Simulation summary

Within r2SCAN+SOC, the (110) surface of MoPtPd (Imm2) (11.2 Å film) is found to have an electronic density of states near the Fermi level (within about 0.2 eV) of 0.829 states/eV per atom.
An As substitutional on Ti in tetragonal PbTiO3 (P4mm) (1 out of 8) was studied in DFT (PBEsol), where its substitutional energy equals 6.8 eV.
Within DFT (PBEsol), the (110) face of Hf5Mn4Fe (P4/mmm) (8.8-Å-thick slab) (remark: doubtful) is found to have a magnetic moment of 0.6 μB/atom.
The (10-11) face of AlB2 (P6/mmm) (18.3-Å-thick slab) was studied in r2SCAN meta-GGA, where its electronic density of states near the Fermi level (within about 0.2 eV) equals 0.090 states/eV per atom.
Within r2SCAN+D3(BJ)-ATM, a neutral vacancy on the Sb sublattice in AuSbS2 (P-1) (32-atom simulation cell, with respect to the elemental phases) is found to have an energy of formation of 2.3 eV.
Within DFT (PBEsol), a neutral vacancy on the Se sublattice in CuAl2Se4 (P-42m) (supercell of 28 atoms) is found to have an electronic density of states near the Fermi level (within about 0.4 eV) of 0.428 states/eV per atom.
A neutral C interstitial defect in Hf2Pd3Ag (P4mm) (supercell of 24 atoms) was studied in r2SCAN meta-GGA, where its electronic density of states near the Fermi level (within about 0.4 eV) equals 0.312 states/eV per atom.
Within N12, a Ti substitutional on Cu in chalcostibite CuSbS2 (Pnma) (1 out of 8) (remark: doubtful: it includes the strain energy of another functional's geometry) is found to have a substitutional energy of -0.4 eV.
A nanosheet of MnSn2O2Cl2 (C2/m) (1-layer) was studied in DFT-LDA (remark: not the ground state; doubtful: it includes the strain energy of another functional's geometry), where its formation energy equals -1.3 eV per atom.
A Zn substitutional on Al in LuAlB2O6 (R-3) (1 out of 4) was studied in HSE06 hybrid DFT, where its substitutional energy equals 7.1 eV.
A neutral H interstitial defect in YTl2GaI6 (R3) (supercell of 30 atoms) was studied in TASK, where its net spin magnetic moment per cell equals 1 Bohr magnetons and its largest on-site spin moment equals 0.386 Bohr magnetons.
Within r2SCAN+SOC, Ti2STe3 (Pm) is found to have an electronic density of states near the Fermi level (within about 0.4 eV) of 0.436 states/eV per atom.
The (110) surface of Ni3AsS (Pmc21) (9.5 Å film) was studied in optB88-vdW, where its workfunction equals 4.9 eV.
Within LDA (VWN), a (101)-oriented film of V8Pt (approx. thickness: 11 Å, orientation: {310} (parent cubic basis), substitution: Ta for outermost V) is found to have an electronic density of states near the Fermi level (within about 0.2 eV) of 1.006 states/eV per atom.
The (100) face of Cd2Zn3S5 (C2) (4.4-Å-thick slab) was studied in r2SCAN meta-GGA, where its calculated smallest direct gap equals 1.756 eV.
ScRhCu2 (I4/mmm) was studied in DFT (PBEsol), where its formation energy equals -0.4 eV per atom.
Sc substituting for Ca in rock-salt CaO (Fm-3m) (12.5% Sc) was studied in r2SCANh (remark: doubtful), where its net spin magnetic moment per cell equals 0.333 Bohr magnetons and its largest on-site spin moment equals 0.127 Bohr magnetons.
The (110) surface of Rh4PdAl5 (P4/mmm) (6.3 Å film) was studied in r2SCAN meta-GGA, where its specific surface energy equals 1.9 J/m².
RbK2Bi (P-6m2) was studied in HISS+SOC (remark: doubtful: the gap is so narrow that the bands may be crossed or inverted), where its calculated energy band gap equals 0.1 eV.
Within DFT (PBEsol), TiMoSi (Pnma) is found to have an electronic density of states near the Fermi level (within about 0.4 eV) of 0.527 states/eV per atom, a shear modulus (VRH average) of 105.5 GPa, an E_Hill of 268.7 GPa, a VRH Poisson's ratio of 0.273, an aggregate compressional wave velocity VP of 7.270 km/s and a polycrystalline transverse sound velocity of 4.060 km/s.
Within HSE06 hybrid DFT, W3S2 (I4/mmm) is found to have an electronic density of states near the Fermi level (within about 0.4 eV) of 0.590 states/eV per atom.
Within HSE06 hybrid DFT, the (11-20) face of AgInSe2 (R-3m) (3.9-Å-thick slab) is found to have a valence band maximum below the vacuum level of 6.6 eV.
Within HSEsol, a (010)-oriented film of Sc5HfZn6 (approximately 14 Å thick, {110} in cubic notation) is found to have a workfunction of 3.9 eV.
Within SevenNet-l3i5 (machine-learned potential), Pd8CuIn2 (C2/m) is found to have a cell volume per atom of 16 Å³ per atom.
Within r2SCAN meta-GGA, Hf7TiMo2Ir6 (C2) is found to have a formation energy of -0.9 eV per atom.
An I substitutional on Te in A15 Nb3Te (1 out of 8) was studied in r2SCAN+SOC, where its electronic density of states near the Fermi level (within about 0.4 eV) equals 0.517 states/eV per atom.
Within DFT-LDA, a neutral H interstitial defect in Ta6W5Ru (Immm) (24-atom simulation cell, with respect to the elemental phases) (remark: doubtful: it includes the strain energy of another functional's geometry) is found to have an energy of formation of -0.3 eV.
Within SG4, Ba4PtAg2 (C2/m) (remark: doubtful: it includes the strain energy of another functional's geometry) is found to have a formation energy of -0.3 eV per atom.
Ta6Re6S23Cl (P1) was studied in r2SCAN+D3(BJ), where its electronic density of states near the Fermi level (within about 0.4 eV) equals 0.238 states/eV per atom.
Within HISS, Ir4Ni (R-3m) is found to have an electronic density of states near the Fermi level (within about 0.4 eV) of 0.638 states/eV per atom.
Within MS2, a Si substitutional on N (site 2 of 2) in orthorhombic MgGeN2 (1 out of 16) is found to have a net spin magnetic moment per cell of 1 Bohr magnetons and a largest on-site spin moment of 0.227 Bohr magnetons.
Within vdW-DF-cx, a neutral As-on-B antisite (site 1 of 2) in In2B2PAs3 (Cm) (32-atom cell, from the pure elements) (remark: doubtful: it includes the strain energy of another functional's geometry) is found to have an energy of formation of 0.4 eV.